Compound, Space group, System, Method, Remark, Theoretical band gap [eV], lab value
HgCdBeSe3, P3m1, -1% biaxial strain in the (0001) plane, ωB97X, -, 5.61, -
C4Se6, P2_1/c, -, PBE0, -, 2.48, -
SbS2, C2/m, started as C2/m, TASK, -, 1.82, -
Ni7PtCuFe3, Pmmm, -, HSE06, -, 0.00, -
SnCdBr6, P3, -, HSE06, -, 1.50, -
CH3N3O2Se, P-1, -, r2SCAN+D3(BJ), -, 3.86, -
PbMgBa6O2, Fm-3m, "+2% biaxial strain in the (001) plane, other dimensions held", HSE06, -, 0.00, -
Bi2Pb5O2, P4/mmm, on the lattice of Ba5Bi2O2, LDA, -, 0.00, -
WBaO4, Cmcm, -, HSE06, -, 3.40, -
AlNb2C, P6_3/mmc, on the lattice of Zr2AlC, HSE06, -, 0.00, "unstrained AlNb2C (MAX phase, P63/mmc): band gap 0 eV (a metal, no gap)"
Al2TeO6, P-31m, -, HSE06, -, 3.76, -
Ta2Cd2O7, C2/m, on the lattice of Ca2Ta2O7, HSE06, -, 4.67, unstrained Ta2Cd2O7 (Fd-3m): band gap 3.35 eV
ZnPd2MnSc4, R-3m, -, PBEsol, -, 0.00, -
defect chalcopyrite HgGa2Se4, I-4, -, HSE06@PBE, -, 1.77, "band gap 1.95 eV (defect chalcopyrite, 298 K)"
NbReVS6, Cm, -, rev-vdW-DF2, -, 0.00, -
PbCuYS3, P2_1/m, -, HSE06, -, 2.48, -
VTlF8, Amm2, on the lattice of TlNbF8, DSH, -, 5.48, -
Al2GaInN3P, Cm, -, TPSSh, -, 0.53, -
In3AsSb2, P-3m1, P3m1 order with 33% unlike pairs, HSE06, doubtful: a label or description may not fit the structure that was computed, 0.00, -
HfIn2C, P6_3/mmc, -, PBEsol, -, 0.00, -
C7H9NO2Se, P1, +2.4% uniaxial strain along [001], rVV10, -, 3.79, -
PdCuSn6, R-3, on the lattice of PdAuSn6, HSE12, -, 0.00, -
ordered Hf0.25Zr0.25Ti0.5O2, Cm, -0.8% biaxial strain in the (001) plane, BLYP, -, 2.73, -
PtLi2Br6, Fm-3m, -, LDA, -, 0.57, -